r2SCAN run on Li8Zn2Ge3 [R-3c] finished: DOS at EF = 0.098 per eV per atom
r2SCAN run on Au2LaBa [P4/mmm] finished: DOS at EF = 0.92 per eV per atom
r2SCAN run on Co2Mn [C2/m] finished: DOS at EF = 0.55 per eV per atom
r2SCAN run on Nb2V3Al [P63/mmc] finished: DOS at EF = 1.01 per eV per atom
r2SCAN run on Zn6PtRh [Fmmm] finished: DOS at EF = 0.32 per eV per atom
r2SCAN run on Mg5Ag2In4 [Pbam] finished: DOS at EF = 0.34 per eV per atom
r2SCAN+rVV10 run on Bi2SnK2 [C2/m] finished: DOS at EF = 0.048 per eV per atom
r2SCAN+rVV10 run on La4GeSb2 [I-42d] finished: DOS at EF = 0.93 per eV per atom
r2SCAN run on AlZn7 [P-6m2] finished: DOS at EF = 0.21 per eV per atom
r2SCAN+rVV10 run on cubic antiperovskite PbSr3O finished: DOS at EF = 0.003 per eV per atom
r2SCAN run on AlCoLa [Pbcm] finished: DOS at EF = 0.59 per eV per atom
r2SCAN run on Ga3NiTa2 [P63/mmc] finished: DOS at EF = 0.32 per eV per atom